DFT results

Compound, Theory, In-C distance to the leaving ligand in the reactant [Å], Total Wiberg-Mayer bond order to the leaving ligand, Relaxed force constant of the bond that breaks [N/m], Bader charge on the leaving ligand in the reactant [e], Electronic dissociation energy to unrelaxed fragments [kJ/mol]
gas-phase reaction InMe2(SiH3) → InMe(SiH3) + Me, PBE0-D3(BJ), 2.164, 0.86, 185, -0.40, 300
the gas-phase reaction InMe2(NEtMe) → InMe(NEtMe) + Me, PBE0-D3(BJ), 2.149, 0.86, 194, -0.38, 308
the gas-phase reaction InMe2(vinyl) → InMe2 + vinyl, PBE0-D3(BJ), 2.149, 0.83, 197, -0.44, 325